Task: estimate the DFT (r2SCAN) result for O interstitial near the amorphous HfO2/amorphous In2O3 interface (d = 3.4 Å from interface 2 into a-HfO2, first shell: 3 Hf / 1 O (charge 0), 3 Hf (charge -2)) (remark: one site in one model; one charge is only metastable; the same calculation in HSE06 missed its lab check).
Answer: defect level (0/-1) above E_V of a-In2O3 1.72 eV